First-principles data

According to HSE06+D3, calomel (dimercury dichloride) has an energy of formation of -0.69 eV per atom. As measured, HgCl (I4/mmm) has a formation enthalpy of -63.32 kcal/mol for Hg2Cl2 (298.15 K).